Simulation summary

NiSi₄P₄ in P1, triclinic was studied in r2SCAN meta-GGA, where its Pugh ratio (K/G) equals 1.44, its longitudinal acoustic velocity equals 7.66 km/s, its sound velocity vT (shear mode) equals 4.60 km/s, its mean acoustic wave velocity equals 5.09 km/s, its Debye temperature θD equals 590 K and its minimal lattice thermal conductivity (k_min) equals 1.4 W m⁻¹ K⁻¹.
Within r2SCAN shifted to the HSE06 gap, RhNaGeO₄ in Imma, orthorhombic is found to have an index of refraction for a-polarized light (589 nm) of 2.04, a refractive index for 589 nm light polarised parallel to the b-axis of 2.26 and a refractive index nc at 589 nm of 2.11.
Within r2SCAN meta-GGA, ScZr2Cu4Si4 in Immm is found to have a ⟨ε2^inter⟩ (800–2500 nm) of 23.
Within r2SCAN+U+rVV10, FeUCl6 in C2/m is found to have an E_f of -1.7 eV atom⁻¹.
BaIr2GaAs in I4mm was studied in r2SCAN meta-GGA, where its average Bader charge of Ba equals 1.32 e, its average Bader charge of Ir equals -0.67 e, its average Bader charge of Ga equals 0.22 e and its average Bader charge of As equals -0.19 e.
SrEuZrTiO6 in F-43m was studied in r2SCAN meta-GGA, where its DOS at the Fermi level equals 0.075 per eV per atom.
Ho₃NdNa₄Te₈ in R3̄m, rhombohedral was studied in r2SCAN+rVV10, where its NN Ho–Te separation equals 3.07 Å, its NN Nd–Te separation equals 3.14 Å and its NN Na–Te separation equals 3.16 Å.
Y₄PS₃ in I4/mmm, tetragonal was studied in r2SCAN meta-GGA, where its shear modulus G equals 57.3 GPa, its modulus of elasticity equals 143 GPa, its Poisson ratio (ν) equals 0.25, its mass per unit volume equals 4.65 g cm⁻³, its inverse volume compressibility equals 96.3 GPa and its elastic anisotropy (universal index) equals 1.2.
AlCuLaSi₂ in I4̄m2, tetragonal was studied in r2SCAN meta-GGA, where its 5d orbital population per La atom (occupied states) equals 2.4, its centroid of the occupied La 5d PDOS (EF = 0) equals -2.97 eV, its 4f orbital population per La atom (occupied states) equals 0.2, its centroid of the occupied La 4f PDOS (EF = 0) equals -1.81 eV, its 3d orbital population per Cu atom (occupied states) equals 9.7 and its centroid of the occupied Cu 3d PDOS (EF = 0) equals -3.73 eV.
Within r2SCAN+U, YCr₄Cm₃O₁₂ in Pm, monoclinic is found to have an effective density of states for holes at T = 300 K of 4.5e+20 cm^-3, an energy separation to the next valence band of the same spin of 0.01 eV and an energy separation between the spin-up and spin-down valence-band maxima of 0.07 eV.
LiTi2O4 in P2/m was studied in r2SCAN+U, where its plasma energy equals 0.72 eV, its r.m.s. Fermi speed equals 1.90 ×10⁵ m/s, its figure of merit ρ0λ equals 192 ×10⁻¹⁶ Ω m², its plasma frequency along the direction where it is lowest equals 0.47 eV, its maximum plasma frequency equals 0.95 eV and its resistivity scaling figure of merit ρλ for the best axis equals 118 ×10⁻¹⁶ Ω m².
Sc₄GePTe₂ in P2/m, monoclinic was studied in r2SCAN meta-GGA, where its plasma energy equals 3.22 eV, its r.m.s. Fermi speed equals 5.16 ×10⁵ m/s, its figure of merit ρ0λ equals 25.7 ×10⁻¹⁶ Ω m², its plasma frequency along the direction where it is lowest equals 2.49 eV, its maximum plasma frequency equals 3.64 eV and its resistivity scaling figure of merit ρλ for the best axis equals 20.8 ×10⁻¹⁶ Ω m².
Within r2SCAN meta-GGA, Ga₂AuZr₂ in P4/mbm, tetragonal is found to have an unscreened intraband plasma energy of 2.54 eV, a minimum unscreened plasma energy over polarizations of 1.82 eV, a lowest bulk plasmon energy of 14.79 eV, an αs (opaque sample) of 48 %, a T_lum (film thickness 10 nm) of 22 % and a width of the photon-energy range with hyperbolic dispersion of 0.05 eV.
VMgSiO₅ in P1, triclinic was studied in r2SCAN+U, where its average Bader charge of Mg equals 1.78 e, its average Bader charge of V equals 2.24 e, its average Bader charge of Si equals 3.31 e and its average Bader charge of O equals -1.47 e.
Within r2SCAN+rVV10, SrSb₂F₁₂ in P1̄, triclinic is found to have a Pugh ratio (K/G) of 1.55, a longitudinal acoustic velocity of 3.33 km/s, a sound velocity vT (shear mode) of 1.96 km/s, a mean acoustic wave velocity of 2.17 km/s, a Debye temperature θD of 275 K and a minimal lattice thermal conductivity (k_min) of 0.73 W m⁻¹ K⁻¹.
Within r2SCAN meta-GGA, Ca₇Sr₁₆Ba₆ in I4/mmm, tetragonal is found to have a mean atomic volume of 59 Å³ per atom.
ZnSrOS in P6₃mc, hexagonal was studied in r2SCAN shifted to the HSE06 gap, where its long-wavelength index of refraction equals 2.07, its electronic dielectric constant equals 4.27, its n(589 nm) equals 2.13, its static electronic birefringence equals 0.134, its refractive-index anisotropy at 589 nm equals 0.158 and its Abbe number equals 22.
Within r2SCAN+rVV10, AuLa₂Sb in Cmcm, orthorhombic is found to have a R(450 nm) of 38 %, a R(550 nm) of 39 %, a R(633 nm) of 41 % and a R(650 nm) of 40 %.
Within r2SCAN meta-GGA, In₂O₅As in P1̄, triclinic is found to have a mean atomic volume of 13 Å³ per atom.
Ca2Ru2Rh3B4 in Fmmm was studied in r2SCAN meta-GGA, where its absorption cross section per particle volume (C_abs/V) for a small sphere immersed in water, 400 to 700 nm equals 19 μm²/μm³ and its absorption cross section per particle volume (C_abs/V) for a small sphere immersed in water, 700 to 1350 nm equals 6.7 μm²/μm³.
Within r2SCAN meta-GGA, Sn₂InMg₆ in Immm, orthorhombic is found to have a nearest-neighbour spacing d(Mg–Mg) of 3.13 Å, a NN Mg–In separation of 3.15 Å and a NN Mg–Sn separation of 3.15 Å.
Within r2SCAN meta-GGA, Mo₂Er₂C₃ in C2/m, monoclinic is found to have an imaginary part of the interband dielectric function at 0.5 eV of 34, an imaginary part of the interband dielectric function at 0.75 eV of 34, an imaginary part of the interband dielectric function at 1 eV of 25, an imaginary part of the interband dielectric function at 1.25 eV of 24, an imaginary part of the interband dielectric function at 1.5 eV of 18 and an imaginary part of the interband dielectric function at 2 eV of 14.
Ta4Pt5Sn5 in I-4 was studied in r2SCAN meta-GGA, where its valence-band separation Ev1 − Ev2 equals 0.14 eV.
CuCoSb in P4/nmm, tetragonal was studied in r2SCAN with spin–orbit coupling, where its μ_orb of Co (spins ∥ c) equals 0.069 Bohr magnetons and its cobalt orbital moment m_orb for S ∥ a equals 0.091 Bohr magnetons.